formula & space group & case & theory & remark & result \\
\hline
CsClF6 & R-3 & (11-20) face, film thickness 11.8 Å & DFT (LDA) & - & valence band maximum below the vacuum level 8.31 eV \\
VMo2TaS8 & Pmm2 & neutral Mo vacancy (site 1 of 2), 24-atom cell, from the pure elements & rVV10 & - & formation energy 4.61 eV \\
U2PN2 & P-3m1 & (10-11) surface, 5.8 Å film & DFT-PBEsol & - & average nearest-neighbor distance 2.219 Å; slab thickness d between the centres of the outermost atoms 4.732 Å; shortest nearest-neighbor distance 2.055 Å \\
ScCoPt2 & P4/mmm & - & DFT-HSE06 & - & calculated E_gap 0.00 eV \\
BaPd6Si4 & P-6m2 & neutral silicon self-interstitial, 33 atoms per supercell, pure elements as reference & OFR2 & doubtful: it includes the strain energy of another functional's geometry & formation energy 1.75 eV \\
Sc5Al3 & I4/mmm & (100) surface, 6.5 Å film & DFT-HSE06 & - & density of electronic states g(E) within roughly 0.2 eV on either side of the Fermi level 0.953 states/eV per atom \\
Ag3Cu2InSn2 & Pm & gold-for-silver substitution (next to 2 Ag, 4 Cu, 2 In and 3 Sn), substituted fraction x = 1/12 & DFT-r2SCAN & - & ΔE_sub -0.50 eV \\
Cs6KNaS4 & I-42m & - & DD-r²SCANH & - & calculated E_gap 3.68 eV \\
CaGa4O7 & C2/c & phosphorus-for-oxygen substitution (site 1 of 4), substituted fraction x = 1/14 & MS-B86bl & doubtful: the k-mesh, or the interpolation on it, may be too coarse & total magnetic moment per cell 0.500 Bohr magnetons; largest local magnetic moment (spin contribution) 0.159 Bohr magnetons \\
AgBiSF2 & Cmcm & (110) face, film thickness 11.0 Å & SG4 & - & valence band maximum below the vacuum level 5.87 eV \\
Lu3Se2S2 & P-1 & - & DFT-r2SCAN & - & unit-cell parameter a 3.867 Å; lattice parameter b 6.650 Å; c-axis lattice parameter 6.819 Å; density ρ 7.495 g cm⁻³; average nearest-neighbor distance 2.720 Å; avg. distance from Lu to its 6 NNs 2.739 Å \\
K2Na2ThO4 & C2/m & - & DFT-HSE06 & - & formation energy from the elements -2.16 eV per atom \\
CaAg2In & P63/mmc & (10-10) face, film thickness 4.1 Å & DFT-PBEsol & doubtful & workfunction 3.30 eV \\
Mg2TaPt3 & P4/mmm & - & r²SCAN+SOC & - & density of electronic states g(E) within roughly 0.2 eV on either side of the Fermi level 0.406 states/eV per atom \\
MoAl5 & R-3c & Bi substituting for Al (next to 10 Al and 2 Mo), 10% Bi & DFT (LDA) & - & density of electronic states g(E) within roughly 0.4 eV on either side of the Fermi level 0.433 states/eV per atom \\
Lu2Si2O7 & P21/c & - & DFT-PBEsol & - & frequency of the lowest Γ-point optical mode (negative values denote imaginary frequencies) 54.61 cm^-1 \\
Ca2AgZn3Sn4 & C222 & bismuth-for-tin substitution (site 3 of 3), substituted fraction x = 1/12 & DFT-r2SCAN & - & ΔE_sub 0.17 eV \\
CrTiZrN3 & I4mm & neutral antisite chromium on the zirconium sublattice, 30 atoms per supercell, pure elements as reference & DFT (LDA) & doubtful: it includes the strain energy of another functional's geometry & formation energy 3.53 eV \\
FrAgSnF6 & P312 & - & PET-MAD-S 1.6+D3(BJ) (machine-learned potential) & - & elastic stiffness coefficient c11 39.36 GPa; elastic stiffness coefficient c12 39.05 GPa; elastic stiffness coefficient c13 22.58 GPa; elastic stiffness coefficient c33 27.34 GPa; elastic stiffness coefficient c44 9.79 GPa \\
ScZrTe & P4/nmm & - & mBEEF & - & density of electronic states g(E) within roughly 0.4 eV on either side of the Fermi level 0.657 states/eV per atom \\
Ba3LaO4 & I4/mmm & - & SevenNet-l3i5 (machine-learned potential) & without LO-TO splitting & highest-frequency Γ mode without LO–TO splitting 313 cm^-1 \\
BaAg2SnS2Se2 & C2 & - & DFT-PBEsol & doubtful: the gap is so narrow that the bands may be crossed or inverted & calculated E_gap 0.08 eV \\
SrCaMo2O8 & I-4 & - & DFT-HSE06 & - & volume 14.0 A^3/atom \\
BeZnCd8S4Te6 & Pm & - & PET-OMat-S (machine-learned potential) & - & formation energy from the elements -0.50 eV per atom \\